Simulation summary

Q: What does PET-OMat-S (machine-learned potential) give for orthorhombic WNbMo₂ [Imm2]?
A: The volume is 16.4 Å³ per atom.

Q: What does PBE+D3(BJ) give for trigonal In₃GaTe₂Se₂ [P3m1] (+1% uniaxial strain along [1-100])?
A: The volume is 30.9 Å³ per atom.

Q: What does PBE+D3(BJ) give for Ga3Se2S [Cm] (remark: doubtful)?
A: The mass per unit volume is 4.702 g cm⁻³.

Q: What does GFN1-xTB (tight binding) give for orthorhombic B₂NP [Cmm2] (at 1 GPa)?
A: The volume is 12.2 Å³ per atom.